Q: What does r2SCAN with semicore states give for an O atom (bonded to 2 In and 1 Ga at 1.86 to 2.06 Å) in amorphous InGaO_x (In/Ga = 2/1) (sample 3, generated by quenching, no defect introduced) (remark: such values missed their lab check; a learned potential made the glass)?
A: The ¹⁷O QCC (C_Q) is 4.86 MHz.

Task: estimate the LAK on r2SCAN geometries result for an O atom (bonded to 2 In and 1 Zn; 3.88 Å from the defect) at interstitial H (charge -1; as a hydroxyl; nearest metals In at 2.4 Å, In at 2.6 Å, Zn at 2.7 Å, Zn at 2.7 Å and In at 2.8 Å) in amorphous In-Zn oxide (In:Zn = 2:1) (remark: such values missed their lab check; a learned potential made the glass; it may ionize in a larger cell; metals trap two of the electrons, and in HSE06 such forms are almost never as stable as charge +1; the sign means little, as η is near 1).
Answer: ¹⁷O QCC (C_Q) 3.81 MHz